## a 4-layer stack of BN in Ab Bc Ca Ab stacking, sites lettered from the bottom, anions in capitals
rev-vdW-DF2 with spin-orbit coupling results
remark: not checked against measurements
⟨φ⟩_2 − ⟨φ⟩_1 (layer averages of the electrostatic potential at the atoms, numbered from the lowest layer): 162.6 mV
⟨φ⟩_3 − ⟨φ⟩_2 (layer averages of the electrostatic potential at the atoms, numbered from the lowest layer): 141.3 mV
⟨φ⟩_4 − ⟨φ⟩_3 (layer averages of the electrostatic potential at the atoms, numbered from the lowest layer): 108.0 mV

## α-cristobalite SiO$_{2}$(101) with single silanols (one OH per surface Si) at 4.9 per nm², reaction O-Hf(MeCp)2(OMe)* + H2O → O-Hf(MeCp)(OH)(OMe)* + MeCpH (co-reactant's ligand exchange; following O-H* + Hf(MeCp)2Me(OMe) → O-Hf(MeCp)2(OMe)* + CH4; the grafted Hf is bonded to one O of the surface), cell cross-section 1.63 nm² parallel to the surface
transition-state theory on r2SCAN+rVV10 results
remark: this method missed its lab check on barriers; a higher saddle may lie on the way
log10 of the surface reaction rate constant in s⁻¹, starting from the adsorbed state, at 300 °C: 4.1
log10 of the surface reaction rate constant in s⁻¹, starting from the adsorbed state, at 400 °C: 5.4

## orthorhombic rhodium silicide (Pnma)
RPBE on rescaled r2SCAN geometries results
remark: not checked against measurements
area-normalized bulk ballistic conductance G$_{bal}$/A along [001] at 300 K: 0.227 ×10¹⁵ S/m²

## the reaction CH2OH* → HCHO* + H* on Si-terminated TaSi2(10-12)
harmonic transition-state theory on RPBE//rev-vdW-DF2 results
log10 of the forward rate constant in s⁻¹ at 200 °C: 5.7
log10 of the forward rate constant in s⁻¹ at 300 °C: 7.0
log10 of the forward rate constant in s⁻¹ at 400 °C: 7.8

## heavily germanium-doped GaAs (F-43m, 1.4×10²¹ dopant atoms/cm³ on 6.25% of the arsenic sites), without spin-orbit coupling, periodic arrangement of neutral dopant atoms, undoped bulk r2SCAN cell dimensions
r²SCAN results
remark: not checked against measurements
energy of the L-point electron valley measured from the conduction-band edge, without doping: 0.411 eV
change in L-valley energy upon doping, measured from the conduction band edge: -0.041 eV

## reaction Mo(CH3NCH2)* → Mo* + CH3NCH2* on Si-terminated hexagonal MoSi2(10-11)
rev-vdW-DF2 results
remark: this method missed its lab check; the surface itself rearranges
forward barrier E$_{a}$,fwd, referenced to the adsorbed reactant: 1.06 eV

## CH$_{3}$CH$_{2}$CH$_{2}$* → CH$_{3}$CHCH$_{2}$* + H* on the N-terminated ε-TaN(10$\bar{1}$1) surface
harmonic transition-state theory on rev-vdW-DF2 results
remark: this method missed its lab check on barriers
log10 of the forward rate constant in s⁻¹ at 200 °C: 11.0
log10 of the forward rate constant in s⁻¹ at 300 °C: 11.4
log10 of the forward rate constant in s⁻¹ at 400 °C: 11.7
log10 of the reverse reaction rate per site in s⁻¹ at unit coverages and 300 °C: 3.5

## gas-phase dissociative electron attachment e⁻ + Pd(allyl)(NH2) → Pd(allyl)⁻ (rearranged) + NH2
PBE0-D3(BJ)//ωB97X-D3(BJ) results
remark: not checked against measurements
0 K thermochemical threshold energy: 1.94 eV

## gas-phase dissociative electron attachment e⁻ + Si(NMe2)(OMe) → Si(OMe)⁻ + NMe2
ωB97M-V//ωB97X-D3(BJ) results
remark: not checked against measurements
0 K thermochemical threshold energy: 3.64 eV

## the gas-phase dissociative electron attachment e⁻ + InH2Br → InH2 + Br⁻
r2SCAN-D4//ωB97X-D3(BJ) results
remark: not checked against measurements
0 K thermochemical threshold energy: 0.35 eV

## In-Zn-O in the amorphous phase (In:Zn at. ratio 1:1), O atom (bonded to 2 In and 2 Zn; 2.39 Å from the defect) at an O vacancy holding one H (charge +1; as H on metal; the missing O was bonded to 3 In and 1 Zn; nearest metals In at 2.0 Å, In at 2.3 Å, In at 2.5 Å, Zn at 2.6 Å and Zn at 2.6 Å)
r²SCAN results
remark: such values missed their lab check; a learned potential made the glass
C_Q(¹⁷O): 1.21 MHz
η$_{Q}$: 0.67

## amorphous InGaZnO$_{4}$ with a low mass density of 5.24 g cm⁻³, O atom (bonded to 1 In, 1 Ga and 1 Zn at 1.77 to 2.11 Å), sample 7, generated by quenching, no defect introduced
r2SCAN with semicore states results
remark: such values missed their lab check; a learned potential made the glass
C_Q(¹⁷O): 4.98 MHz

## bixbyite indium(III) oxide (Ia$\bar{3}$), P$_{\mathrm{O}}$ defect, M$_{tot}$ = 1 μ_B at q = +4, M$_{tot}$ = 0 μ_B at q = +3
HISS results
remark: it has rearranged away from the named sites; one charge is never the lowest (negative U); one vibration describes it poorly; such values missed their lab check
Huang-Rhys parameter for charge state +4, from the relaxed geometry of charge state +3: 52
effective phonon energy at charge +4, +4/+3 configuration coordinate: 21 meV
Huang-Rhys parameter for charge state +3, from the relaxed geometry of charge state +4: 53
effective phonon energy at charge +3, +4/+3 configuration coordinate: 16 meV
spectral width of the emission at T = 0 K (e⁻ capture, initial q = +4): 0.32 eV

## Al/Ir-terminated IrAl(110) with adsorbed IrF$_{4}$
detailed balance with unit sticking on rev-vdW-DF2 results
remark: this method missed its lab check on binding energies
log10 of the rate constant for desorption in s⁻¹ at 200 °C: -34.3
log10 of the rate constant for desorption in s⁻¹ at 300 °C: -25.1
log10 of the rate constant for desorption in s⁻¹ at 400 °C: -18.7

## bare Ru(0001), reaction HfCpCl3 → C5H4Cl3Hf* + H* (by C-H scission; HfCpCl3 = trichloro(cyclopentadienyl)hafnium) at a full inhibitor layer of butanethiol (bound by BuSH → C4H9S* + ½ H2; 5.7 per nm²), less one molecule per cell,, 1.57 nm² cell
r2SCAN+rVV10 results
remark: an unconfirmed saddle
C–H distance between the reacting atoms in the transition state: 1.55 Å
H–Ru distance between the reacting atoms in the transition state: 1.69 Å
C–Ru distance between the reacting atoms in the transition state: 2.10 Å

## In-Zn-O in the amorphous phase (In:Zn at. ratio 2:1), O atom (bonded to 4 In at 2.14 to 2.28 Å) (the highest in coupling of 3 such), sample 1, generated by quenching, no defect introduced
r²SCAN results
remark: such values missed their lab check; a learned potential made the glass
C_Q(¹⁷O): 3.04 MHz
η$_{Q}$: 0.12